We ran HSE06+SOC on the CdTe–Hg0.625Mg0.375S0.125Te0.875 heterointerface on Cd0.9375Mg0.0625Te(001) and found that its electron barrier from the first layer into the second is -0.529 eV, its hole barrier from the first layer into the second is -0.078 eV, its calculated first layer's gap is 1.267 eV and its calculated second layer's gap is 0.661 eV.

When the Ba0.5Pb0.5Zr0.25Sn0.75O3–LaScO3 heterointerface on Ba0.5Pb0.5Zr0.25Sn0.75O3(001) is calculated with a dielectric-dependent hybrid+SOC (remark: this method failed a lab check: barrier for electrons), the electron barrier from the first layer into the second is 1.711 eV.

When the In0.9375Al0.0625As0.625P0.375–InP heterointerface on InP(001) is calculated with HSE06+SOC, the electron barrier from the first layer into the second is 0.209 eV, the hole barrier from the first layer into the second is 0.340 eV, the calculated first layer's gap is 0.835 eV and the calculated second layer's gap is 1.384 eV.

We ran HSE06+SOC on the MgSe1−xTex (x = 0.875)–CdSe1−xTex (x = 0.1875) heterointerface on MgSe0.375Te0.625(001) and found that its electron barrier from the first layer into the second is -1.529 eV, its hole barrier from the first layer into the second is -0.154 eV, its calculated first layer's gap is 2.871 eV and its calculated second layer's gap is 1.188 eV.

When the Si1−xGex (x = 0.28125)–Si1−xGex (x = 0.40625) heterointerface on Ge(110) is calculated with HSE06+SOC, the electron barrier from the first layer into the second is 0.079 eV, the hole barrier from the first layer into the second is -0.057 eV, the calculated first layer's gap is 0.848 eV and the calculated second layer's gap is 0.870 eV.

We ran HSE06+SOC on the Si0.40625Ge0.53125Sn0.0625–Ge1−xSnx (x = 0.03125) heterointerface on Si0.0625Ge0.9375(001) and found that its electron barrier from the first layer into the second is 0.086 eV, its hole barrier from the first layer into the second is -0.284 eV, its calculated first layer's gap is 0.808 eV and its calculated second layer's gap is 0.610 eV.

When the AlxGa1−xSb (x = 0.1875)–AlSb heterointerface on Al0.9375Ga0.0625Sb(001) is calculated with HSE06+SOC, the electron barrier from the first layer into the second is 0.427 eV, the hole barrier from the first layer into the second is 0.412 eV, the calculated first layer's gap is 0.698 eV and the calculated second layer's gap is 1.537 eV.

We ran HSE06+SOC on the In0.625Al0.375As0.4375P0.5625–InxGa1−xP (x = 0.875) heterointerface on InP(001) and found that its electron barrier from the first layer into the second is -0.277 eV, its hole barrier from the first layer into the second is 0.035 eV, its calculated first layer's gap is 1.587 eV and its calculated second layer's gap is 1.345 eV.

We ran HSE06+SOC on the AlP–AlAs1−xPx (x = 0.4375) heterointerface on In0.125Ga0.875P(001) and found that its electron barrier from the first layer into the second is 0.101 eV, its hole barrier from the first layer into the second is -0.403 eV, its calculated first layer's gap is 2.202 eV and its calculated second layer's gap is 1.900 eV.

We ran HSE06+SOC on the GaSb–Cd0.625Mg0.375Se0.8125Te0.1875 heterointerface on GaSb(110) (remark: this method failed a lab check: barrier for electrons) and found that its electron barrier from the first layer into the second is -0.278 eV.

When the GaAs1−xSbx (x = 0.0625)–AlxGa1−xAs (x = 0.4375) heterointerface on In0.6875Al0.3125P(001) is calculated with HSE06+SOC, the electron barrier from the first layer into the second is 0.428 eV, the hole barrier from the first layer into the second is 0.312 eV, the calculated first layer's gap is 0.938 eV and the calculated second layer's gap is 1.678 eV.

We ran a dielectric-dependent hybrid+SOC on NaTaO3/Ba0.5Sr0.5TiO3 on KTaO3(001) (remark: this method failed a lab check: barrier for electrons) and found that its electron barrier from the first layer into the second is -0.454 eV.

We ran HSE06+SOC on the In0.4375Al0.3125Ga0.25As0.4375P0.5625–In0.5Al0.125Ga0.375As0.25P0.75 heterointerface on GaAs(001) and found that its electron barrier from the first layer into the second is -0.079 eV, its hole barrier from the first layer into the second is -0.020 eV, its calculated first layer's gap is 1.858 eV and its calculated second layer's gap is 1.760 eV.

We ran HSE06+SOC on the AlSb–InxAl1−xSb (x = 0.75) heterointerface on In0.375Ga0.625Sb(001) and found that its electron barrier from the first layer into the second is -0.375 eV, its hole barrier from the first layer into the second is -0.390 eV, its calculated first layer's gap is 1.349 eV and its calculated second layer's gap is 0.584 eV.

We ran HSE06+SOC on Al0.5Ga0.5N/GaN on Al0.3125Ga0.6875N(0001) and found that its electron barrier from the first layer into the second is -0.572 eV, its calculated first layer's gap is 4.255 eV and its calculated second layer's gap is 3.272 eV.

We ran HSE06+SOC on the Si1−xGex (x = 0.21875)–Si1−xGex (x = 0.03125) heterointerface on Si(001) and found that its electron barrier from the first layer into the second is -0.056 eV, its hole barrier from the first layer into the second is 0.197 eV, its calculated first layer's gap is 0.956 eV and its calculated second layer's gap is 1.097 eV.